[hybrid DFT (HSE06)] InSb2S4F, sheet: ionization potential = 6.41 eV
[DFT (r2SCAN)] Sc5GeTe4(100) slab (space group I4/m, #87), 4.6 Å film: surface energy = 0.78 J/m²
[hybrid DFT (HSE06)] potassium yttrium indium iodide KYIn2I6 (space group R3, #146), neutral antisite yttrium on the indium sublattice (Y_In) (site 1 of 2), 30-atom cell: theoretical widest gap near the Fermi level = 1.627 eV, theoretical gap between filled and empty levels = 1.030 eV, net spin moment of the cell = 2 μB, largest spin moment on one atom = 0.438 μB
[optPBE-vdW] NbMo3Se4Te4 (space group P3m1, #156), iron substituting for molybdenum (Fe_Mo) (next to 6 Te), 8.33% Fe (remark: doubtful: the cells may differ in a second way, such as a distortion that only some of them made, so their differences needn't come from the stated change): net spin moment of the cell = 1.334 μB
[DFT (PBEsol)] yttrium gold selenide Y5AuSe4 (space group I4/m, #87): lowest optical phonon at the zone centre (negative if imaginary) = 67.03 cm⁻¹
[DFT (r2SCAN)] intermetallic Sc3Ir2In3(10-10) slab (space group P-62m, #189), 6.4 Å film: mean distance to the nearest neighbour = 2.680 Å, distance between the film's outermost nuclei = 5.128 Å, shortest distance between two atoms = 2.588 Å
[DFT (r2SCAN)] Cu3ScIn2O6 (space group C2/m): energy of formation = -1.73 eV per atom
[hybrid DFT (HSE06)] intermetallic Ir2Co3 (space group I4/mmm, #139) (remark: doubtful: the run may have ended in a false, metastable or unconverged electronic or spin state): density of states within about 0.4 eV of the Fermi level = 0.601 states/eV per atom, spin polarisation near the Fermi level = -22.34 %, largest spin moment on one atom = 2.224 μB
[DFT (r2SCAN)] intermetallic CaZrCu2 (space group P4/mmm, #123): lattice constant a = 3.378 Å, lattice constant c = 6.877 Å
[DFT (r2SCAN)] Ba3WO6 (tribarium tungstate) (space group C2/m, #12), arsenic substituting for oxygen (As_O) (3-fold site), 1 in 24: lattice constant a = 10.38 Å, lattice constant b = 6.010 Å, lattice constant c = 6.572 Å, mean distance from the doped site to its nearest neighbour = 2.768 Å, change in volume per atom = 4.897 %
[hybrid DFT (HSE06)] TiRh5Zn2 (space group I4/mmm), (100) surface, 9.8 Å film: work function = 4.81 eV
[DFT-LDA] BaNiGe (space group Pnma), (100) surface, 8.8 Å film: work function = 3.13 eV
[DFT (PBEsol)] magnesium vanadium oxide Mg5VO6 (space group C2/m, #12), (010)-oriented surface, 9.0 Å film: largest spin moment on one atom = 1.641 μB
[rVV10] anticotunnite lithium sulfide(010) slab, 7.5 Å film (remark: doubtful: it includes the strain energy of another functional's geometry): surface energy = 0.68 J/m²
[DFT (r2SCAN)] titanium iridium phosphide TiIrP (space group Pnma, #62), neutral antisite phosphorus on the titanium sublattice (P_Ti), 24-atom cell: mean outward shift of the defect site's first shell of neighbours = 0.023 Å, largest shift of a host atom = 0.332 Å
[DFT (PBEsol)] HfNb3C2N2 (space group Cm): density of states within about 0.2 eV of the Fermi level = 0.369 states/eV per atom, shear modulus (Hill average) = 154.3 GPa, Young's modulus (Hill average) = 396.6 GPa, Poisson's ratio (Hill average) = 0.285, longitudinal speed of sound in a polycrystal = 7.297 km/s, transverse speed of sound in a polycrystal = 3.998 km/s
[DFT-LDA] barium thallium chromium oxide BaTl2Cr2O8 (space group R-3m, #166), neutral oxygen self-interstitial (O_i), 26-atom cell: theoretical widest gap near the Fermi level = 1.513 eV, theoretical gap between filled and empty levels = 0.000 eV
[TPSS] ScAlGeSe (space group I-4m2, #119): energy of formation = -0.68 eV per atom
[r²SCAN+D3(BJ)] titanium niobium carbide TiNb4C4 (space group I4/m, #87), neutral antisite titanium on the niobium sublattice (Ti_Nb), 36-atom cell: density of states within about 0.4 eV of the Fermi level = 0.386 states/eV per atom
[DFT (PBEsol)] Ba3AsPS8 (space group P3m1, #156): highest zone-centre vibration of the computed cell = 579.8 cm⁻¹, median energy of the optical transitions = 5.734 eV
[PBEsol+D3] barium strontium sulfide BaSr3S4 (space group Cmmm, #65), neutral sulfur monovacancy (V_S) (next to 2 Ba and 4 Sr), 48-atom cell: largest spin moment on one atom = 0.000 μB
[BLYP] palladium nickel nitride Pd2Ni6N (space group Fm-3m, #225): density of states within about 0.2 eV of the Fermi level = 1.344 states/eV per atom
[HSE12] intermetallic Mo2RhNi (space group Pmmm, #47), neutral nickel monovacancy (V_Ni), 32-atom cell: density of states within about 0.4 eV of the Fermi level = 0.423 states/eV per atom
[DFT (r2SCAN)] intermetallic Sr3Pt8Zn (space group Cm, #8): lattice constant a = 9.468 Å, lattice constant b = 5.466 Å, lattice constant c = 9.437 Å
[DFT (r2SCAN)] Hf4NO (space group P21/c, #14): lattice constant a = 6.386 Å, lattice constant b = 5.096 Å, lattice constant c = 6.472 Å, density = 13.49 g/cm³, mean distance to the nearest neighbour = 2.228 Å, β of the conventional cell = 119.6 °
[DFT (r2SCAN)] chromium palladium carbide Cr2Pd2C (space group R-3m, #166), (10-11)-oriented surface, 4.8 Å film (remark: doubtful: the reference from which the result counts may be unsound): surface energy = 1.52 J/m²
[DFT (r2SCAN)] RuNi2Ga3 (space group P4/mmm): density of states within about 0.2 eV of the Fermi level = 0.350 states/eV per atom
[hybrid DFT (HSE06)] Zr4Ti2Ni9 (space group Cm) (remark: doubtful: it includes the strain energy of another functional's geometry): energy of formation = -0.26 eV per atom
[PET-OMat-S+D3(BJ) (machine-learned potential)] W3SeS4Te (space group Cm): bulk modulus = 55 GPa
[PET-MAD-S 1.6 (machine-learned potential)] lanthanum platinum gold germanide La4PtAu3Ge8 (space group Cm, #8): energy of formation = -0.76 eV per atom
[WC] barium copper arsenide BaCu4As2 (space group R-3m, #166), (10-10)-oriented surface, 6.0 Å film: density of states within about 0.2 eV of the Fermi level = 0.347 states/eV per atom
[HSE06+D3(BJ)] LaI3 (lanthanum iodide) (space group Cmcm, #63): theoretical smallest direct gap = 2.912 eV